Computed values

Au₄Cu₄Pd₃ (Immm)
functional: DFT (r2SCAN)
nearest-neighbour Cu–Au distance: 2.61 Å
nearest-neighbour Pd–Cu distance: 2.67 Å
nearest-neighbour Pd–Au distance: 2.73 Å

C₃H₁₂BiCl₃N₆S₃ (Cc)
functional: r²SCAN+rVV10
nearest-neighbour N–H distance: 1.01 Å
nearest-neighbour C–N distance: 1.32 Å
nearest-neighbour C–S distance: 1.73 Å
nearest-neighbour H–Cl distance: 2.27 Å
nearest-neighbour Bi–S distance: 2.75 Å

GaNb₂Pt₉ (P4/mmm)
functional: DFT (r2SCAN)
nearest-neighbour Nb–Pt distance: 2.74 Å
nearest-neighbour Pt–Ga distance: 2.79 Å
NN Pt–Pt separation: 2.79 Å

AlB (R3m)
functional: DFT (r2SCAN)
NN B–B separation: 1.74 Å
nearest-neighbour Al–B distance: 2.11 Å

low-temperature GaLiO₆Si₂ clinopyroxene
functional: DFT (r2SCAN)
nearest-neighbour Si–O distance: 1.59 Å
nearest-neighbour Ga–O distance: 1.89 Å
nearest-neighbour Li–O distance: 2.04 Å

CaZnBi (C2/m)
functional: r²SCAN+rVV10
NN Zn–Zn separation: 2.49 Å
nearest-neighbour Zn–Bi distance: 2.82 Å
nearest-neighbour Ca–Zn distance: 3.13 Å

InN₂SiTi₄ (P-6m2)
functional: DFT (r2SCAN)
nearest-neighbour Ti–N distance: 2.07 Å
nearest-neighbour Ti–Si distance: 2.65 Å
nearest-neighbour Ti–In distance: 2.97 Å

Zr2Ti5Co2Zn (P4/mbm)
functional: DFT (r2SCAN)
nearest-neighbour Ti–Co distance: 2.41 Å
nearest-neighbour Ti–Zn distance: 2.72 Å
nearest-neighbour Zr–Co distance: 2.88 Å

EuGeO₆Sb (P312)
functional: DFT (r2SCAN)
nearest-neighbour Ge–O distance: 1.90 Å
nearest-neighbour Sb–O distance: 1.98 Å
nearest-neighbour Eu–O distance: 2.36 Å

Sr3CrN4 (Pmn21)
functional: DFT (r2SCAN)
nearest-neighbour Cr–N distance: 1.71 Å
nearest-neighbour Sr–N distance: 2.34 Å

copper indium sulfide (P3m1)
functional: DFT (r2SCAN)
nearest-neighbour Cu–S distance: 2.31 Å
nearest-neighbour In–S distance: 2.40 Å

manganese borohydride (I4₁/acd)
functional: DFT (r2SCAN)
nearest-neighbour B–H distance: 1.22 Å
nearest-neighbour Mn–H distance: 2.01 Å

C₇H₈BrNO₂ (P2₁/c)
functional: r²SCAN+rVV10
nearest-neighbour H–O distance: 1.00 Å
nearest-neighbour H–N distance: 1.03 Å
nearest-neighbour C–H distance: 1.08 Å
nearest-neighbour C–O distance: 1.23 Å
NN C–C separation: 1.38 Å
nearest-neighbour H–Br distance: 2.17 Å

SrCa3Pd (Pm)
functional: DFT (r2SCAN)
nearest-neighbour Ca–Pd distance: 2.92 Å
nearest-neighbour Sr–Pd distance: 3.11 Å
NN Ca–Ca separation: 3.62 Å

At₅LiNa₄ (R-3m)
functional: r²SCAN+rVV10
nearest-neighbour Li–At distance: 3.15 Å
nearest-neighbour Na–At distance: 3.28 Å

In₆SnSr (Cmmm)
functional: DFT (r2SCAN)
NN In–In separation: 2.99 Å
nearest-neighbour In–Sn distance: 3.09 Å
nearest-neighbour Sr–In distance: 3.36 Å

Al₂Au₃Ti₄ (C2/m)
functional: DFT (r2SCAN)
nearest-neighbour Au–Al distance: 2.57 Å
nearest-neighbour Ti–Al distance: 2.72 Å
nearest-neighbour Ti–Au distance: 2.75 Å

CaNa₂O₉P₂V (Pnma)
functional: r²SCAN+U
nearest-neighbour P–O distance: 1.52 Å
nearest-neighbour V–O distance: 1.61 Å
nearest-neighbour Na–O distance: 2.27 Å
nearest-neighbour Ca–O distance: 2.30 Å

B₂OsPu (Pnma)
functional: DFT (r2SCAN)
NN B–B separation: 1.75 Å
nearest-neighbour Os–B distance: 2.25 Å
nearest-neighbour Pu–B distance: 2.62 Å

V5MoRh2 (Amm2)
functional: DFT (r2SCAN)
NN V–V separation: 2.55 Å
nearest-neighbour V–Mo distance: 2.56 Å
nearest-neighbour V–Rh distance: 2.58 Å

CoGa₂Na₂O₆ (C2/m)
functional: r²SCAN+U
nearest-neighbour Co–O distance: 1.89 Å
nearest-neighbour Ga–O distance: 1.98 Å
nearest-neighbour Na–O distance: 2.35 Å

Ag₂BaGeSeTe₃ (P1)
functional: r²SCAN+rVV10
nearest-neighbour Ge–Se distance: 2.37 Å
nearest-neighbour Ge–Te distance: 2.59 Å
nearest-neighbour Ag–Se distance: 2.62 Å
nearest-neighbour Ag–Te distance: 2.71 Å
nearest-neighbour Ba–Se distance: 3.46 Å

Y2AgSi2 (C2/m)
functional: DFT (r2SCAN)
NN Si–Si separation: 2.39 Å
nearest-neighbour Ag–Si distance: 2.57 Å
nearest-neighbour Y–Si distance: 2.96 Å

Sc2MnRh3 (Cmmm)
functional: DFT (r2SCAN)
nearest-neighbour Sc–Rh distance: 2.68 Å
nearest-neighbour Mn–Rh distance: 2.72 Å